cupric oxide, two-dimensional crystal, lattice fixed to that of SnO by PBE => nearest-neighbor distance averaged over all atoms 1.944 Å, z$_{max}$ − z$_{min}$ of the atomic positions 0.546 Å, mean distance between the copper site and the 4 closest atoms 1.944 Å